m-HfO<sub>2</sub> (P21/c), pinned to the (111) surface mesh of the polar phase at -1% biaxial strain, own lowest-energy film orientation by r²SCAN+rVV10 (remark: the monoclinic phase is strongly distorted) => average QTAIM atomic charge of Hf 2.73 e, average QTAIM atomic charge of O -1.36 e
orthorhombic Pca2₁ Hf<sub>0.5</sub>Zr<sub>0.5</sub>O<sub>2</sub>, (011) layer biaxially strained by -2%, one Hf<sub>16</sub>Zr<sub>16</sub>O<sub>64</sub> quasirandom cell, no configurational averaging by r²SCAN+rVV10 => average QTAIM atomic charge of Hf 2.73 e, average QTAIM atomic charge of Zr 2.69 e, average QTAIM atomic charge of O -1.35 e
Hf<sub>0.5</sub>Zr<sub>0.5</sub>O<sub>2</sub>, polar orthorhombic Pca21 structure, O sublattice 3.12% vacant with no charge compensation, (111) layer biaxially strained by -2%, one Hf<sub>16</sub>Zr<sub>16</sub>O<sub>62</sub> quasirandom cell, no configurational averaging by r²SCAN+rVV10 => average QTAIM atomic charge of Hf 2.71 e, average QTAIM atomic charge of Zr 2.55 e, average QTAIM atomic charge of O -1.36 e
polar orthorhombic (Pca21) Hf0.5Zr0.5O2 with uncompensated vacancies on 1.56% of the O sites, (111) film at -2% biaxial strain, one quasi-random Hf16Zr16O63 cell by r²SCAN+rVV10 => average QTAIM atomic charge of Hf 2.72 e, average QTAIM atomic charge of Zr 2.61 e, average QTAIM atomic charge of O -1.36 e